First-principles data

1. α-quartz silicon(IV) oxide, defect pair of interstitial H and interstitial H, charge -1, spin 1/2, about C2 symmetry, nucleus: Si with 2 H at 1.63 Å and 4 O at 1.68 to 1.73 Å, 1.63 Å from the atom with the most spin: r2SCAN on HSE06 geometries (remark: this charge is never the stable one; the isotropic part lacks core polarization) isotropic ²⁹Si hyperfine coupling a 56.3 MHz, axial ²⁹Si hyperfine coupling b (A∥ = a + 2b) -12.2 MHz
2. reaction CH₃CHO* → CH₃CO* + H* on Ru/Si-terminated CsCl-type RuSi(110): r2SCAN+rVV10//rev-vdW-DF2 (remark: the same calculation in rev-vdW-DF2 missed its lab check) activation barrier from the adsorbed reactant 0.32 eV, energy of the transition state relative to the gas-phase reactant -0.49 eV
3. zero-bias MIM junction of FE Hf₀.₅Zr₀.₅O₂(001) (Pca2_1) with W(110) on both sides, 8 cation planes thick, ordered alloy, bcc W strained to fit the film, abrupt single-domain model, polarization counted from cubic fluorite, with 1/2 H added for each outermost cation at its top interface, polarized toward the top interface, at the interface that the polarization points toward: r2SCAN+rVV10 (remark: not checked against measurements) areal density of contacts from the film's Zr to the electrode's W 13.9 per nm², shortest length of contacts from the film's Zr to the electrode's W 2.82 Å, mean length of contacts from the film's Zr to the electrode's W 3.23 Å, areal density of contacts from the film's Hf to the electrode's W 13.9 per nm², shortest length of contacts from the film's Hf to the electrode's W 2.87 Å, mean length of contacts from the film's Hf to the electrode's W 3.27 Å
4. dissociative attachment of a free electron to an isolated MnF molecule producing Mn and F⁻: r2SCAN-D4//ωB97X-D3(BJ) (remark: not checked against measurements) thermochemical threshold energy at 0 K 1.88 eV
5. isolated He⁰–Te⁰ atom pair, lowest electronic state found, unrestricted calculation: scalar-relativistic r2SCAN expectation value of S² (0.8 Å apart) 0.00, expectation value of S² (0.9 Å apart) 0.00, expectation value of S² (1 Å apart) 0.00, expectation value of S² (1.1 Å apart) 0.00, expectation value of S² (1.2 Å apart) 0.00, expectation value of S² (1.3 Å apart) 0.00
6. half-monolayer (2×1) phase of O in triply coordinated sites on Mo(110), surface Mo atom (bonded to O and 10 Mo, and to Cl of the adsorbate; 1.1 Å below the adsorbate-free surface's top heavy atom; one of 4 alike) beside reacted TaCl5 (split into Cl4Ta (on Mo and O) and Cl (on Mo)), adsorbed at an areal density of 0.89/nm²: r2SCAN ΔSCF on r2SCAN+rVV10 geometries (remark: its lab check passed, but had no case like this; other products may be lower) core-level Mo 3d5/2 binding energy (from the Fermi level, calibrated to one measured line) 228.09 eV, core-level Mo 3d5/2 binding-energy shift (relative to the substrate's own line) 0.19 eV, initial-state part of the Mo 3d5/2 shift (relative to the substrate's own line) 0.34 eV, final-state (screening) part of the Mo 3d5/2 shift (relative to the substrate's own line) -0.15 eV
7. bare monoclinic HfO2(-111), surface Hf atom (bonded to 6 O, and to C of the adsorbate; 0.9 Å below the adsorbate-free surface's top heavy atom) beside intact adsorbed ZnEt2, coverage 0.76 per nm²: HSE06 ΔSCF on r2SCAN+rVV10 geometries (remark: its lab check passed, but had no case like this; its calibration, in a metal, may not carry over; less sure for a transition metal in a compound) core-level Hf 4f7/2 binding energy (from the vacuum level of the adsorbate-free surface, calibrated to one measured line) 21.58 eV
8. rutile SnO2 (P42/mnm), Mo on Sn's site, charge +2: r²SCAN displacement of Mo from the lattice site 0.00 Å
9. dissociation of an isolated CH₂ClBr molecule into CH₂Cl and Br⁻ upon capture of a free electron: ωB97M-V//ωB97X-D3(BJ) (remark: not checked against measurements) thermochemical threshold energy at 0 K -0.58 eV
10. isolated Sr⁰–Lu⁰ atom pair, for the lowest state found, signed by the polarity of the lutetium end: scalar-relativistic r2SCAN dipole moment (0.8 Å apart) -2.30 D, dipole moment (0.9 Å apart) -1.63 D, dipole moment (1 Å apart) -0.88 D, dipole moment (1.1 Å apart) -0.23 D, dipole moment (1.2 Å apart) -0.27 D, dipole moment (1.3 Å apart) -0.59 D
11. isolated F⁰–Y⁰ atom pair, lowest-energy electronic solution found, head-on encounter, energy as E_CM: scalar-relativistic Hartree-Fock (remark: not checked against measurements) distance of closest approach (at 1 eV) 1.453 Å, distance of closest approach (at 3 eV) 1.403 Å, distance of closest approach (at 10 eV) 1.281 Å, distance of closest approach (at 30 eV) 1.097 Å, distance of closest approach (at 100 eV) 0.864 Å, distance of closest approach (at 300 eV) 0.664 Å
12. In₂O₃ in the amorphous state, O atom (bonded to 4 In at 2.11 to 2.37 Å) (the higher in coupling of 2 such), melt-quench model no. 1, without defects: LAK on r2SCAN geometries (remark: such values missed their lab check; a learned potential made the glass) quadrupole coupling C_Q of ¹⁷O 1.57 MHz